Simulation summary

Within r2SCAN meta-GGA, Si-terminated fluorite CoSi2(100) under a thin melt-quenched Al2O3 layer (layer of 49 atoms per nm², mean of 2 samples, 113 Å² surface cell) (remark: a learned potential made the layer; the bare face reconstructs in this cell) is found to have a d_Si-Al (mean, added atom–substrate bonds) of 2.56 Å and a d_Si-O (mean, added atom–substrate bonds) of 1.67 Å.